[DFT-r2SCAN] Sc2Co5P3 (Cmc2_1): volume per atom = 12.3 Å^3/atom